At the harmonic transition-state theory on optB88-vdW//rev-vdW-DF2 level, the surface reaction CH3CH2CH_ads → CH3CH2C_ads + H_ads on single-crystal Ir(100) (remark: the same calculation in rev-vdW-DF2 missed its lab check on barriers) shows a base-10 logarithm of the forward reaction rate constant in s⁻¹ at 200 °C of 11.7, a base-10 logarithm of the forward reaction rate constant in s⁻¹ at 300 °C of 11.9, a base-10 logarithm of the forward reaction rate constant in s⁻¹ at 400 °C of 12.1 and a common logarithm of the rate constant of the back reaction in s⁻¹ per site, at 300 °C and unit coverages of 4.6.